Simulation summary

amorphous In-Ga-O with In:Ga = 1:1, In atom (bonded to 6 O; 3.86 Å from the defect) at an O vacancy (charge 0; the missing O was bonded to 1 In and 2 Ga; nearest metals Ga at 1.4 Å, Ga at 1.6 Å, In at 2.6 Å, In at 3.8 Å and In at 3.9 Å) by LAK on r2SCAN geometries (remark: such values missed their lab check, which had only other elements; a learned potential made the glass) → ¹¹⁵In C_Q -177 MHz
reaction AlH3(N(CH3)3)* → AlH2(N(CH3)3)* + H* on Al-terminated θ-CuAl2(001) precovered with 15.7 Al per nm², lateral cell area: 1.46 nm² by RPBE//rev-vdW-DF2 → activation energy from the adsorbed reactant 0.27 eV, saddle-point energy with respect to the gaseous reactant -0.13 eV, coverage-induced shift of the transition-state energy from its clean-surface value, both relative to the gas phase 0.26 eV
the gas-phase dissociative electron attachment e⁻ + MoHF3 → MoHF2 + F⁻ by r2SCAN-D4//ωB97X-D3(BJ) (remark: not checked against measurements) → thermodynamic energy threshold E_thr at 0 K 2.07 eV
4H-SiC(0001) slab with one OH adsorbed on each top-layer Si atom, etch step (*C)3Si(OH) + HCl(g) → (*C)2SiCl(OH) + *CH (HCl breaking the Si-C back bond), 0.98 nm² slab model by r2SCAN+rVV10 (remark: on the hexagonally stacked one of this polytype's two terraces) → change in zero-point energy from the adsorbed reactant to the transition state 0.01 eV, ΔE_ZPE of the transition state vs. separated reactants 0.07 eV, zero-point energy term in the adsorption energy of the pre-reaction complex 0.06 eV, zero-point energy difference, product minus isolated reactants 0.13 eV